First-principles data

Q: What does VASP (PBEsol with hybrid band edges) give for WSe2, doped with 10^20.7 cm⁻³ Nb, grown at 600 °C with anion share 0.15 (remark: an upper limit)?
A: The log10 of the compensating charge density in e/cm³ is 12.

Q: What does VASP (PBEsol) give for WS2, doped with 10^17.1 cm⁻³ Ta, grown at 600 °C with anion share 0.3 and 10^−3.5 bar of hydrogen, annealed at 425 °C (remark: hydrogen from H2 or its compound with the anion, whichever gives it the lower chemical potential; an upper limit)?
A: The log10 of the compensating charge density in e/cm³ is 12.

Q: What does HSE (25% exact exchange in Si, 33% in Ge) defect energies with mass action give for Ga-doped Ge with a doping level of 10^19.85 cm⁻³ and a growth temperature of 900 °C (remark: an upper limit)?
A: The log10 of the compensating charge density in e/cm³ is 12.

Q: What does VASP (PBEsol with hybrid band edges) give for Cu2O:Li ([Li] = 10^18.5 cm⁻³, growth temperature 900 °C, anion share 0.4)?
A: The log10 of the compensating charge density in e/cm³ is 19.09.

Q: What does VASP (PBEsol) give for 4H-SiC, doped with 10^17.5 cm⁻³ Al, grown at 1200 °C with anion share 1 and 10^−1 bar of hydrogen (remark: hydrogen from H2 or its compound with the anion, whichever gives it the lower chemical potential; an upper limit)?
A: The log10 of the compensating charge density in e/cm³ is 12.